DFT results

ωB97M-V//ωB97X-D3(BJ) predicts that the gas-phase dissociation AlH2(SiMe3)⁻ → AlH(SiMe3) + H⁻ (remark: not checked against measurements) has an E_diss at 0 K of 3.31 eV.

ωB97M-V//ωB97X-D3(BJ) predicts that removal of one neutral sulfur atom from MoSCl2⁺ in vacuum to leave MoCl2⁺ (remark: not checked against measurements) has an E_diss at 0 K of 4.27 eV.

ωB97M-V//ωB97X-D3(BJ) gives the gas-phase dissociation TiCpH3⁻ → TiH3⁻ + Cp (remark: not checked against measurements; unsure, as CCSD(T) disagrees) an E_diss at 0 K of 3.85 eV.

ωB97M-V//ωB97X-D3(BJ) gives the gas-phase release of a singly charged oxygen cation from ReO2Cl⁺ to form ReOCl (remark: not checked against measurements) an E_diss at 0 K of 10.45 eV.

ωB97M-V//ωB97X-D3(BJ) predicts that the gas-phase dissociation Ni(CO)2(SMe2)⁻ → Ni(CO)2⁻ + Me2S (remark: not checked against measurements; the double hybrid and the other functionals disagree; more diffuse functions might bind the anion more) has an E_diss at 0 K of 0.66 eV.

ωB97M-V//ωB97X-D3(BJ) gives the gas-phase release of a singly charged fluorine cation from TaFCl4⁺ to form TaCl4 (remark: not checked against measurements) an E_diss at 0 K of 12.21 eV.

ωB97M-V//ωB97X-D3(BJ) gives C6H6 neutral loss (W(C6H6)(CO)2⁻ → W(CO)2⁻, gas phase) (remark: not checked against measurements; spin-contaminated) an E_diss at 0 K of 3.34 eV.

ωB97M-V//ωB97X-D3(BJ) gives the gas-phase dissociation Ir(CO)2⁻ → Ir(CO)⁻ + CO (remark: not checked against measurements; unsure, as CCSD(T) disagrees; includes a large, rough spin-orbit shift) an E_diss at 0 K of 2.70 eV.

ωB97M-V//ωB97X-D3(BJ) gives the gas-phase release of a singly charged bromine cation from PBr2⁺ to form PBr (remark: not checked against measurements) an E_diss at 0 K of 6.01 eV.

ωB97M-V//ωB97X-D3(BJ) predicts that the gas-phase dissociation Ru(CO)3(PMe3)⁺ → Ru(CO)2(PMe3)⁺ + CO (remark: not checked against measurements; far from the other functionals) has an E_diss at 0 K of 1.59 eV.

ωB97M-V//ωB97X-D3(BJ) predicts that the dissociation of NiF(OH)⁻ into Ni(OH)⁻ and F in the gas phase (remark: not checked against measurements; a ground state's spin is unsure) has an E_diss at 0 K of 5.99 eV.

ωB97M-V//ωB97X-D3(BJ) predicts that the gas-phase dissociation MoF3Cl⁻ → MoF2Cl + F⁻ (remark: not checked against measurements) has an E_diss at 0 K of 3.72 eV.

ωB97M-V//ωB97X-D3(BJ) gives the gas-phase dissociation SiH2(OSiMe3)⁻ → SiH2 + OSiMe3⁻ (remark: not checked against measurements) an E_diss at 0 K of 2.87 eV.

ωB97M-V//ωB97X-D3(BJ) predicts that the splitting of W(CO)4(N2)⁺ in vacuum into neutral W(CO)3(N2) and the CO cation (remark: not checked against measurements; far from the other functionals) has an E_diss at 0 K of 8.32 eV.

ωB97M-V//ωB97X-D3(BJ) predicts that the gas-phase dissociation TiHF2⁺ → TiF2 + H⁺ (remark: not checked against measurements) has an E_diss at 0 K of 7.19 eV.

ωB97M-V//ωB97X-D3(BJ) predicts that the gas-phase dissociation Mo(CO)3(PH3)⁺ → Mo(CO)2(PH3) + CO⁺ (remark: not checked against measurements; far from the other functionals) has an E_diss at 0 K of 8.82 eV.

ωB97M-V//ωB97X-D3(BJ) gives the gas-phase dissociation ScCl3(SMe2)⁺ → ScCl2(SMe2) + Cl⁺ (remark: not checked against measurements) an E_diss at 0 K of 8.70 eV.

ωB97M-V//ωB97X-D3(BJ) gives the gas-phase dissociation HfCl4(NCMe)⁺ → HfCl3(NCMe) + Cl⁺ (NCMe: acetonitrile) (remark: not checked against measurements) an E_diss at 0 K of 8.10 eV.

ωB97M-V//ωB97X-D3(BJ) predicts that OH neutral loss (Al(OH)3⁻ → Al(OH)2⁻, gas phase) (remark: not checked against measurements; the ion is at best metastable) has an E_diss at 0 K of 3.99 eV.

ωB97M-V//ωB97X-D3(BJ) gives the gas-phase dissociation SF5Cl⁺ → SF5 + Cl⁺ (remark: not checked against measurements) an E_diss at 0 K of 3.65 eV.

ωB97M-V//ωB97X-D3(BJ) predicts that the gas-phase dissociation Ge(CH2Ph)Cl3⁺ → GeCl3 + CH2Ph⁺ (remark: not checked against measurements) has an E_diss at 0 K of 1.30 eV.

ωB97M-V//ωB97X-D3(BJ) gives C2F3Cl⁻(g) → CF2CCl(g) + F⁻(g) (parent molecule: chlorotrifluoroethylene) (remark: not checked against measurements) an E_diss at 0 K of 1.98 eV.

ωB97M-V//ωB97X-D3(BJ) gives the gas-phase dissociation SnF3I⁻ → SnF2I⁻ + F (remark: not checked against measurements) an E_diss at 0 K of 3.16 eV.

ωB97M-V//ωB97X-D3(BJ) predicts that the gas-phase dissociation GeH(CF3)⁻ → GeH + CF3⁻ (remark: not checked against measurements) has an E_diss at 0 K of 2.57 eV.